Simulation summary

Crystal  Symmetry  Case  Functional  Remark  Result
Ag₁₂In₆Sn intermetallic  R-3, rhombohedral  neutral vacancy on the In sublattice (VIn), 38 atoms per supercell  DFT (PBEsol)  -  near-Fermi-level density of states (DOS, window half-width ≈ 0.4 eV) 0.341 states/eV per atom
orthorhombic LaYO₃  -  As replacing O (AsO) (4-fold site), 1-in-24 replacement  MACE-MPA-0 (machine-learned potential)  -  ΔE_sub 6.56 eV
full-Heusler VCo₂Ga  -  -  DFT (r2SCAN)  -  near-Fermi-level density of states (DOS, window half-width ≈ 0.2 eV) 0.297 states/eV per atom; average vF 3.378 10⁵ m/s; spin polarization near the Fermi level 95.75 %; largest atomic spin magnetic moment 1.113 Bohr magnetons
MgNiAu₆ intermetallic  P4/mmm, tetragonal  -  DFT (PBEsol)  -  near-Fermi-level density of states (DOS, window half-width ≈ 0.4 eV) 0.475 states/eV per atom
monoclinic TaTe₂  C2/m, monoclinic  I replacing Te (ITe) (site 2 of 3), 1-in-18 replacement  r2SCAN+D3(BJ)  -  mean distance between the dopant and its 3 nearest neighbours 2.958 Å
Hf₅Pd₃ intermetallic  P4/mmm, tetragonal  (110) face, film 9.1 angstroms in thickness  DFT (PBEsol)  -  near-Fermi-level density of states (DOS, window half-width ≈ 0.2 eV) 0.884 states/eV per atom
strontium magnesium iridium antimonide (Sr₂MgIr₄Sb₃)  P-4m2, tetragonal  neutral Mg on the Sb site (MgSb) (4-fold site), 30 atoms per supercell  DFT (r2SCAN)  -  near-Fermi-level density of states (DOS, window half-width ≈ 0.4 eV) 0.456 states/eV per atom
lithium strontium phosphide (LiSrP)  P-6m2, hexagonal  (11-20) face, film 10.6 angstroms in thickness  DFT (r2SCAN)  -  mean nearest-neighbour distance 2.607 Å; film thickness t from the outermost nuclear positions 8.544 Å; shortest interatomic distance 2.318 Å
La₆Ru₂Zn intermetallic  C2/m, monoclinic  (010) face, film 7.8 angstroms in thickness  DFT (r2SCAN)  -  near-Fermi-level density of states (DOS, window half-width ≈ 0.2 eV) 1.015 states/eV per atom
Rb₂PdF₃Cl  Amm2, orthorhombic  (110) face, film 3.5 angstroms in thickness  r2SCAN+SOC  doubtful: it includes the strain energy of another functional's geometry  specific surface energy 0.18 J/m²
scandium silver zinc fluoride (ScAg₂ZnF₇)  Imm2, orthorhombic  Cu replacing Zn (CuZn), 1-in-4 replacement  r2SCAN+D3(BJ)  -  total spin moment per cell 1 Bohr magnetons; largest atomic spin magnetic moment 0.796 Bohr magnetons
CoNi₂Cu intermetallic  I4/mmm, tetragonal  -  DFT-LDA  -  V/N 10.2 Å³/atom
tin platinum selenide (SnPtSe₄)  C2/m, monoclinic  isolated sheet, layer count 2  r2SCAN+rVV10  -  direction-averaged hole mass mh (harmonic mean) 0.390 m₀
Nb3Te  Pm-3n  -  PET-OMAD-S (machine-learned potential)  -  polycrystalline P-wave velocity 5.612 km s⁻¹; polycrystalline transverse sound velocity 3.140 km s⁻¹; Debye temperature ΘD from the average sound velocity 397.7 K
Sr₄Mg₃Al intermetallic  P4/mmm, tetragonal  (110) face, film 14.3 angstroms in thickness  vdW-DF3-opt2  -  near-Fermi-level density of states (DOS, window half-width ≈ 0.2 eV) 0.925 states/eV per atom
Sc3Fe4Ge2Si2  Immm  neutral Sc vacancy (6-fold site), 33-atom cell, from the pure elements  MACE-MPA-0 (machine-learned potential)  not the ground state  defect formation energy 3.34 eV
TaNb₂WCo₈ intermetallic  P3m1, trigonal  neutral vacancy on the Nb sublattice (VNb) (next to 12 Co, 1 Nb and 3 Ta), 36 atoms per supercell  DFT (PBEsol)  -  near-Fermi-level density of states (DOS, window half-width ≈ 0.4 eV) 1.421 states/eV per atom; spin polarization near the Fermi level -7.04 %; total spin moment per cell 10.45 Bohr magnetons; largest atomic spin magnetic moment 0.679 Bohr magnetons
Al5PSb4  R3m  (11-20) surface, 8.5 Å film  hybrid DFT (HSE06)  -  electron affinity 4.02 eV
Cd₃Zn₂S₂Te₃  Cm, monoclinic  neutral H at an interstitial site (Hᵢ), 30 atoms per supercell  r2SCAN+D3(BJ)-ATM  doubtful: the moment doesn't fit the electron count, so bands are partly filled on this k-mesh  total spin moment per cell 0.778 Bohr magnetons; largest atomic spin magnetic moment 0.084 Bohr magnetons
potassium iron molybdenum oxide (KFeMo₂O₈)  P-3m1, trigonal  (10-10) face, film 4.9 angstroms in thickness  LDA+U  -  largest atomic spin magnetic moment 3.121 Bohr magnetons
LaZnGa₃ intermetallic  I4mm, tetragonal  -  HISS  -  near-Fermi-level density of states (DOS, window half-width ≈ 0.4 eV) 0.197 states/eV per atom
cobalt zinc silicide (Co₂ZnSi)  Fm-3m, cubic  Sb replacing Si (SbSi), 1-in-8 replacement  DFT (PBEsol)  -  spin polarization near the Fermi level 9.61 %; largest atomic spin magnetic moment 0.209 Bohr magnetons
Zn₆S₂Se₃Te  P-4m2, tetragonal  neutral vacancy on the Se sublattice (VSe) (site 2 of 2), 24-atom supercell, elemental reference states  MS-B86bl  doubtful: it includes the strain energy of another functional's geometry  defect formation energy 3.28 eV
Pt5Ag3  C2/m  Li substituting for Ag (site 1 of 2), 1 in 9  HISS  -  near-Fermi-level density of states (DOS, window half-width ≈ 0.4 eV) 0.517 states/eV per atom